First-principles data

Rb4HfBi2S (Pm) | r2SCAN with spin-orbit coupling | proportion of conduction band edge spin polarization along one axis, r2SCAN meta-GGA 99 % | r²SCAN spin-splitting energy ΔE at the CBM 45 meV | r2SCAN share of the spin texture along one axis near the VBM 100 % | valence-band-edge spin splitting calculated with r²SCAN 88 meV | CBM Rashba splitting parameter calculated with r²SCAN 0.71 eV Å
ZnIn2Te4 (I-4) | r2SCAN with spin-orbit coupling | proportion of conduction band edge spin polarization along one axis, r2SCAN meta-GGA 50 % | overall proportion of CBM spin polarization along one axis from r2SCAN 50 % | valence-band-edge valley splitting calculated with r²SCAN 0.000 meV
HfSeS2 (Pm) | r2SCAN with spin-orbit coupling | proportion of conduction band edge spin polarization along one axis, r2SCAN meta-GGA 94 % | r²SCAN spin-splitting energy ΔE at the CBM 4 meV | r2SCAN share of the spin texture along one axis near the VBM 99 % | valence-band-edge spin splitting calculated with r²SCAN 62 meV | CBM Rashba splitting parameter calculated with r²SCAN 0.36 eV Å
BaGaSnH (P3m1, #156) | r2SCAN with spin-orbit coupling | proportion of conduction band edge spin polarization along one axis, r2SCAN meta-GGA 50 % | r²SCAN spin-splitting energy ΔE at the CBM 0.000 meV | valence-band-edge spin splitting calculated with r²SCAN 0.000 meV | Δ_SO (r2SCAN+SOC) 0.360 eV | CBM Rashba splitting parameter calculated with r²SCAN 0.17 eV Å